Simulation summary

[r2SCAN+rVV10] ClF3 on Ge(100)-(2×1) with each dimer atom capped by a single Cl, associative (non-dissociative) adsorption at 0.78 nm⁻² (remark: not checked against measurements; at best metastable, as a reacted form is lower in r2SCAN+rVV10): adsorption energy, defined as E(adsorbate/surface) − E(surface) − E(free adsorbate) = -0.51 eV
[r2SCAN+rVV10] HCl adsorbed on Si(111), with one F on each top Si atom, coverage 0.87 per nm², intact (remark: not checked against measurements; an idealized termination): adsorption energy, defined as E(adsorbate/surface) − E(surface) − E(free adsorbate) = -0.11 eV